Simulation summary

According to r2SCAN meta-GGA, an O atom (of a hydroxyl; neighbours Ga at 1.87 Å (which has 4 O), In at 2.16 Å (5 O); H at 1.006 Å; 1.01 Å from the defect) at interstitial H (charge +1; as a hydroxyl; nearest metals Ga at 2.5 Å, Zn at 2.6 Å, Ga at 2.7 Å, In at 2.7 Å and In at 2.8 Å) in amorphous In-Ga-Zn oxide (In:Ga:Zn = 1:1:2) (remark: such values missed their lab check; a learned potential made the glass; includes a lasting rearrangement of the glass) has a ¹⁷O quadrupole coupling constant (C_Q) of 5.67 MHz and a quadrupolar asymmetry of 0.40. According to r2SCAN meta-GGA, self-trapped holes (a peroxide at charge +2) in amorphous In-Ga-Zn oxide (In:Ga:Zn = 2:1:2) (site: O at the VBM (atoms within a few Å), original neighbours Zn 1.91 Å, Zn 1.95 Å, In 2.04 Å, Zn 2.22 Å) (remark: a learned potential made the glass; not checked against measurements, and a related check on crystals missed; a single hole may be bound too weakly; one site in one model; the holes would rather be in the valence band) has a double donor level (+2/+1) below Ec of 1.34 eV and a double donor level (+2/+1) above Ev of -0.06 eV. According to ωB97X-D3(BJ), the gas-phase protolysis SiCl2I2 + HI → SiClI3 + HCl has an entropy of the singlet transition state relative to the separated reactants at 298 K and 1 bar of -150.6 J/(mol K) and a ΔE_ZPE (singlet TS minus separated reactants) of -0.4 kJ mol⁻¹. At the r²SCAN on HSE06 geometries level, F on O's site next to interstitial H in HfSiO4 (I41/amd) (charge -1, spin 1/2, about C1 symmetry, nucleus: O with 1 Si at 1.67 Å and 2 Hf at 2.09 to 2.14 Å, 4.73 Å from the atom with the most spin) (remark: this charge is never the stable one) shows a ¹⁷O NQCC of 2.38 MHz and a Voronoi atomic spin population ρ of 0.006 electrons.